HSE06 predicts that Ba2S3 (I41md) has a theoretical minimum direct band gap of 2.632 eV.
PBE gives the (10-10) surface of 4H-ZnS (P63mc) (16.7 Å film) a theoretical minimum direct band gap of 1.800 eV. Measurements on bulk ZnS (4H, P63mc) find a band gap of 3.85 eV.
HSE06@PBE gives a (11-20) slab of trigonal Zn2SeTe (P3m1, trigonal) (4.2 Å thin film) a theoretical minimum direct band gap of 3.597 eV. Experimentally, bulk ZnSe0.5Te0.5 (alloy, F-43m) has a band gap of 2.3 eV.
HSE06@PBE predicts that scheelite-type BaWO4 (I41/a) has a theoretical minimum direct band gap of 6.454 eV.
PBE0@PBE predicts that a (001) slab of tetragonal SnF2 (stannous fluoride) (P4_12_12, tetragonal) (15.0 Å thin film) has a theoretical minimum direct band gap of 5.192 eV.
HSE06@PBE gives the (110) surface of CaC2-I (I4/mmm) (16.2 Å film) a theoretical minimum direct band gap of 2.889 eV.
HSE06@PBE gives a (100) slab of tetragonal ZrGeO4 (zirconium germanate) (I-4m2, tetragonal) (3.9 Å thin film) a theoretical minimum direct band gap of 4.934 eV.
HSE06 predicts that a (010) slab of monoclinic Al4P3As (Cm, monoclinic) (7.8 Å thin film) has a theoretical minimum direct band gap of 2.268 eV.